Simulation summary

compound  space group  system  method  remark  result
monoclinic HfO2  P21/c  Be on Hf's site, net spin 0 μB at charge 0 and 1 μB at charge -1, in a metastable form at charge -1  HISS  it has rearranged away from the named sites; the same atoms are lower as another defect; one charge is never the lowest (negative U)  mass-weighted atomic displacement between the relaxed 0 and -1 charge states 6.12 amu^½ Å; ΔR_max between charge states 0 and -1 0.88 Å
GeCl₂I + Cl⁻ channel of DEA to gaseous GeCl₃I  -  -  B2GP-PLYP-D3(BJ)//ωB97X-D3(BJ)  not checked against measurements  thermochemical onset at 0 K 0.14 eV
one Ni atom on free-standing monolayer 1T-ZrS2 with one S vacancy in the upper face  -  -  RPBE on r2SCAN+rVV10 geometries  the same calculation in r2SCAN+rVV10 missed its lab check  maximum binding energy over all sites, relative to the free atom (positive = bound) 4.15 eV; energy at the penetration transition state, referenced to the free atom -1.96 eV; most favourable site energy, adatom on the perfect sheet taken as zero -0.18 eV; E_TS for penetration vs. adatom on the pristine sheet 2.00 eV
gas-phase reaction GeMe(OMe)3 → Ge(OMe)3 + Me  -  -  CCSD(T)//PBE0-D3(BJ)  -  bond dissociation enthalpy at 298 K 347.4 kJ/mol
clean (110) facet of Mo  -  reaction C6H6N* + H2O → aniline + OH* at a full inhibitor layer of aniline (bound by aniline → C6H6N* + ½ H2; 2.6 per nm²), slab cell with a surface area of 1.54 nm²  r2SCAN+rVV10  -  lower bound on the imaginary frequency of the transition state 142 1/cm; ΔE_ZPE of the transition state with respect to the isolated reactants 0.08 eV
indium–antimony neutral-atom pair in isolation  -  head-on impact, CM-frame energies, lowest electronic state obtained  scalar-relativistic LDA  not checked against measurements  r_min at 1000 eV 0.726 Å; r_min at 3000 eV 0.525 Å
aluminum-doped HfO₂ in the polar Pca2_1 phase, Al on 6.25% of cation sites with compensating V_O on 1.56% of O sites  -  coherently strained (001) film, +1% biaxial, disorder represented by one Hf₃₀Al₂O₆₃ quasirandom cell, single ferroelectric domain, 1-axis long, 3-axis parallel to the fluorite-referenced polarization  r²SCAN  not checked against measurements  second-order elastic constant C44 79 GPa; second-order elastic constant C55 50 GPa; second-order elastic constant C66 92 GPa
Al1 Ni1  Pm3̄m  -  r²SCAN  not checked against measurements  area-normalised bulk conductance in the ballistic limit ([011] direction, 300 K) 1.03 ×10¹⁵ S/m²
a free-standing (001) film of 6 cation layers cut from polar orthorhombic (Pca21) Hf0.5Zr0.5O2  -  polar axis c, Hf and Zr in alternate planes, with 2 HCl taken up on each face per 26 Å² cell, faces named by its polarization as cut  PBEsol on r2SCAN+rVV10 geometries  not checked against measurements; the film left that phase as it relaxed, and what it became depends on the search; rough, as the bare film leaves this phase  [E(slab + n HCl) − E(bare slab) − n E(HCl)]/n -1.446 eV
dried a-SiO₂ with strained, exposed Si atoms and 1.4 free OH groups per nm²  -  Si atom (in C3H9Si; bonded to 3 C, and to O of the surface) of reacted SiHMe3 (split into C3H9Si (on O) and H (on Si)), adsorbed at an areal density of 0.69/nm²  HSE06 ΔSCF on r2SCAN+rVV10 geometries  not checked against measurements; one small patch, and a learned potential made the glass; the surface is metastable, as it has a lower form; other products may be lower  core-level Si 2p3/2 binding-energy shift (relative to Si bonded to H and 3 C in gaseous SiHMe3) 0.60 eV
β-Si3N4(0001) with 6.0 NH2 and 6.0 NH per nm²  -  band of the N-H stretch of NH bonded to two Si (one mode per cell) at the reacting site after the step N-H* + MoCl5 → N-MoCl4* + HCl, 1.5 nm² cell  r2SCAN+rVV10  not checked against measurements; the product may have lower forms  IR intensity per cell with the field normal to the surface 27 km/mol
Ru  P6₃/mmc  point defect Clᵢ, most stable position, Cl coordination: 6 Ru  r²SCAN  -  lowest of the three local vibrational mode energies of Cl (host atoms fixed) 46 meV; energy quantum of the second-highest of the three localised chlorine vibrations with the host held fixed 56 meV; energy of the highest of the three local vibrational modes of Cl in a frozen host lattice 56 meV
amorphous InGaZnO4 (cooled at 270 K/ps)  -  O atom (bonded to 1 In and 2 Ga at 1.84 to 2.06 Å), defect-free, quenched sample 2  LAK on r2SCAN geometries  such values missed their lab check; a learned potential made the glass  ¹⁷O NMR quadrupolar coupling parameter C_Q 5.25 MHz
gas-phase adduct of TiBr₄ with H₂O₂ preceding protonolysis to Ti(OOH)Br₃ and HBr  -  spin multiplicity 1  ωB97X-D3(BJ)  -  r(H–Br) for the bond made in the reaction 2.41 Å; Mayer bond order of the H–Br bond formed in the reaction 0.07
clean Si(001)-(2×1) surface  -  band of the wag of SiH2 bonded to C and Ge (mixed with the rock of CH3 bonded to Si; one mode per cell) at the reacting site after the step SiH3CH3(g) → SiH2CH3* + H* (at neighbouring atoms of two dimers in one row (bare Si and bare Ge)), A_cell = 2.4 nm²  PBEsol  not checked against measurements; the product may have lower forms  IR intensity per cell with the field normal to the surface 8.2 km/mol
AlHMe2 adsorbed on TiN(111), with a full layer of NH in the places of the next N  -  coverage 1.08 per nm², reacted: split into AlC2H6 (on N) and H (on N), 1 Al-H bond opened  r2SCAN+rVV10  not checked against measurements; an idealized termination; counts from the monomer, though the vapour can be largely dimers; other products may be lower  reactive adsorption energy relative to the gas-phase molecule (negative = exothermic) -1.47 eV
Ba1 Nb4 O6  P4/mmm  structure optimized with r2SCAN  LAK  -  ρ₀λ product along a (constant mean free path approximation) 24.0 ×10⁻¹⁶ Ω m²; ρλ along the c axis at constant λ 28.0 ×10⁻¹⁶ Ω m²; resistivity × mean free path (constant MFP, based on direction-averaged conductivity) 25.2 ×10⁻¹⁶ Ω m²
reaction HCl* → Cl* + H* on Si/Ti-terminated C54-TiSi2(131) (axes a < b < c)  -  -  r2SCAN+rVV10//rev-vdW-DF2  the same calculation in rev-vdW-DF2 missed its lab check; probably too high; no saddle, as the path falls straight to the products; a reactant or product has no intact minimum  E_max(proposed path) − E(gas-phase reactant) -0.78 eV
amorphous In-Zn mixed oxide with a molar In-to-Zn ratio of 1:2  -  O atom (neighbours Zn at 1.92 Å (which has 3 O), Zn at 2.00 Å (5 O), In at 2.08 Å (4 O); 3.13 Å from the defect) at interstitial H (charge -1; as H on metal; nearest metals Zn at 1.6 Å, In at 2.3 Å, In at 2.5 Å, Zn at 2.8 Å and In at 3.1 Å)  r²SCAN  not checked against measurements; a learned potential made the glass; the structure isn't a minimum in HSE06; usually not the lowest form at this charge; includes a lasting rearrangement of the glass; without the cell's charged background, about 0.2 eV higher per unit of positive charge; with the core hole its sign may differ  initial-state contribution to the O 1s binding energy shift from the average over O atoms in the defect-free film 0.41 eV; defect-induced initial-state shift in the O 1s binding energy of the same atom 0.49 eV
amorphous phase of In-Ga-Zn-O with 4:1:1 cation stoichiometry  -  In atom (bonded to 6 O at 2.11 to 2.29 Å), undefected host, quenched structure no. 2  LAK on r2SCAN geometries  such values missed their lab check, which had only other elements; a learned potential made the glass  C_Q(¹¹⁵In) -121 MHz
gaseous ScH2(OH)  -  name: dihydrido(hydroxo)scandium  CCSD(T)//ωB97X-D3(BJ)  not checked against measurements  first vertical ionization energy 9.72 eV; adiabatic ionization energy (AIE) including structural rearrangement of the cation 7.42 eV; electron affinity at the fixed neutral geometry 0.26 eV; EA (adiabatic) 0.55 eV; VDE (anion) 0.83 eV
atomic O adlayer on Co(0001)  -  lateral cell area: 0.85 nm²  RPBE//rev-vdW-DF2  not checked against measurements  average formation energy per adsorbate with respect to O₂ gas, 15.3 adsorbates/nm² -1.41 eV; average formation energy per adsorbate with respect to O₂ gas, 16.5 adsorbates/nm² -1.33 eV; average formation energy per adsorbate with respect to O₂ gas, 18.8 adsorbates/nm² -1.16 eV
bare Cu(111)  -  reaction [C4H9S]* + Hf(NO3)4 → NO3* + [C4H9S]Hf(NO3)3 at a full inhibitor layer of butanethiol (bound by BuSH → C4H9S* + ½ H2; 6.1 per nm²), less one molecule per cell,, 1.48 nm² cell  optB88-vdW//r2SCAN+rVV10  not checked against measurements  E(separated products) − E(separated reactants) 1.44 eV
solid Zr(C8H13O3)4 (C8H13O3 has SMILES CC([O-])=CC(=O)OC(C)(C)C)  -  molecular crystal, space group I41/a, Z = 2 in the primitive cell  rev-vdW-DF2  this method missed its lab check on differences between like compounds; probably too high, as the crystal has no thermal expansion or disorder; a very soft mode may overstate the entropy and pressure  sublimation entropy ΔS_sub at 298 K and 1 bar 326 J/(mol K)
reaction Ti(cyclo[CCHCHCHCH])(CH3)2(Cp)* → Ti(CH3)2(Cp)* + cyclo[CCHCHCHCH]* on Al-terminated Al3Ti(110)  -  -  RPBE//rev-vdW-DF2  this method puts whole depositions too far uphill  ΔE_r (each adsorbed species calculated separately) 0.21 eV
e + SiH₂(pyridine) → SiH(pyridine) + H⁻ (dissociative attachment, gas phase)  -  py: pyridine  CCSD(T)//ωB97X-D3(BJ)  not checked against measurements  thermochemical onset at 0 K 2.35 eV
reaction SiH2Cl2* → SiH2Cl* + Cl* on Ni/Si-terminated NiSi(111) precovered with 1.9 acac per nm²  -  1.54 nm² cell, acac: acetylacetonate  harmonic transition-state theory on RPBE//rev-vdW-DF2  -  log10(k_rev/s⁻¹) at 300 °C, per site at unit coverages 1.7; log10 of the reactive sticking coefficient at 300 °C, neglecting site blocking by the layer -11.0
amorphous phase of In-Ga-Zn-O with 1:4:1 cation stoichiometry  -  Ga atom (bonded to 4 O; 3.44 Å from the defect) at an O vacancy holding one H (charge -1; as H on metal; the missing O was bonded to 1 In and 2 Ga; nearest metals Ga at 1.5 Å, In at 1.6 Å, Ga at 2.3 Å, Ga at 3.3 Å and Zn at 3.6 Å)  r²SCAN  not checked against measurements; a learned potential made the glass; metals trap two of the electrons, and in HSE06 such forms are almost never as stable as charge +1; without the cell's charged background, about 0.2 eV higher per unit of positive charge; with the core hole its sign may differ  initial-state contribution to the Ga 1s binding energy shift from the average over Ga atoms in the defect-free film 0.14 eV; defect-induced initial-state shift in the Ga 1s binding energy of the same atom -0.02 eV
pair of bare Mo(110) and, as its reference, amorphous TiO₂ with 4.1 OH/nm²  -  initial uptake of MoCl5 after the inhibitor 3-hexyne (100 Pa; a layer with a one-molecule gap in each cell wherever it stays), P_prec = 10 Pa  transition-state theory on rev-vdW-DF2//r2SCAN+rVV10 (no better than guessing on published processes)  this method missed its lab check on sticking probabilities; first steps on ideal surfaces, not a film's selectivity; one patch of a glass that a learned potential made; the limits are for a further step that takes 1 s or no time; this approach missed its lab check on selectivity; uptake on Mo(110) may be too high; uptake on TiO2 is rough  lower limit of log10 of the uptake-rate ratio Mo(110)/TiO₂ at 400 °C 0.0; lower limit of log10 of the uptake-rate ratio Mo(110)/TiO₂ at 550 °C 0.1; upper bound of log_10(r_Mo(110)/r_TiO₂), r = uptake rate, at 400 °C 1.2; upper bound of log_10(r_Mo(110)/r_TiO₂), r = uptake rate, at 550 °C 1.9
reaction (EtCp)* → cyclo[C(CHCH3)CHCHCHCH]* + H* on Si-terminated IrSi(011) (axes b < a < c)  -  -  harmonic transition-state theory on r2SCAN+rVV10//rev-vdW-DF2  the same calculation in rev-vdW-DF2 missed its lab check on barriers  log10(k_f/s⁻¹) at 200 °C 10.6; log10(k_f/s⁻¹) at 300 °C 10.9; log10(k_f/s⁻¹) at 400 °C 11.2; log10(k_rev/s⁻¹) at 300 °C, per site at unit coverages 8.1
CF₃/H/Si₀.₅Ge₀.₅(100)-(2×1) with 1 ML H, i.e. one H per surface dimer atom  -  coverage 0.82 per nm², reacted: CHF3 (with H from the surface, unbound)  rev-vdW-DF2//r2SCAN+rVV10  not checked against measurements; one random arrangement of the alloy; other products may be lower  reactive adsorption energy relative to the gas-phase molecule (negative = exothermic) -1.75 eV
amorphous In-Ga-Zn oxide (In:Ga:Zn = 3:2:1)  -  Zn atom (bonded to 4 O; 3.84 Å from the defect) at an O vacancy holding one H (charge +1; as H on metal; the missing O was bonded to 2 In and 2 Ga; nearest metals Ga at 2.1 Å, In at 2.2 Å, In at 2.2 Å, Ga at 2.4 Å and In at 3.5 Å)  r²SCAN  such values missed their lab check; a learned potential made the glass  ⁶⁷Zn C_Q 18.3 MHz; asymmetry parameter η of the electric field gradient tensor 0.53